Computed values

A C atom (in C4H12NSi; bonded to 3 H and N; one of 2 alike) of reacted SiMe2(NMe2)2 (split into C4H12NSi (on Hf and O) and C2H6N (on Hf)) on bare, unpassivated (-111) surface of the monoclinic polymorph of HfO2 (surface coverage 0.76 nm⁻²) was studied in r2SCAN on r2SCAN+rVV10 geometries (remark: other products may be lower), where its Q_Bader of C (ground state) equals 0.31 e, its Bader charge on core-ionised C, counting the hole's positive charge equals -0.78 e, its Bader electrons gained by the adsorbate upon core-hole creation (overestimates the charge transfer) equals 0.14 and its max–min spread in initial-state C 1s chemical shifts among like atoms equals 0.07 eV.
Within r2SCAN+rVV10, tetragonal (P42/nmc) ZrO2 with Y on 12.5% of the cation sites and compensating vacancies on 3.12% of the O sites, with the dopants filling adjacent cation planes in turn, normal to the polar phase's a axis (stress-free, Zr28Y4O62 cell) is found to have an ECN of Y of 7.3, a mean bond length of yttrium atoms of 2.316 Å, an ECN of Zr of 6.7, a mean bond length of zirconium atoms of 2.153 Å, an ECN of O of 3.5 and a mean bond length of oxygen atoms of 2.169 Å.